Computed values

* gas-phase conversion of Nb(CH3O)5 to Nb(NH2NH)(CH3O)4 via protonolysis by N2H4 with release of CH3OH: ωB97X-D3(BJ) Nb-N distance (new bond, first product) 2.00 Å, Mayer bond order between the newly bonded Nb and N atoms in the first product 1.21, q_Hirshfeld(Nb) in product 1 0.93 e, r(H–O) for the bond formed in the second product 0.96 Å, H–O Mayer bond order in the second product (new bond) 0.98
* In-Ga-Zn oxide (amorphous, 2:3:1 metal atomic ratio), O atom (bonded to 2 Ga and 1 Zn; 2.82 Å from the defect) at an O vacancy (charge 0; the missing O was bonded to 1 In and 2 Ga; nearest metals Ga at 1.6 Å, In at 1.7 Å, Ga at 2.8 Å, Ga at 3.2 Å and Ga at 3.6 Å): DFT-r2SCAN (remark: not checked against measurements; a learned potential made the glass; includes a lasting rearrangement of the glass; with the core hole its sign may differ) initial-state oxygen 1s core-electron binding energy minus its mean value in the film without defects 0.20 eV, O 1s binding energy shift in the initial-state approximation, relative to the same atom without the defect -0.10 eV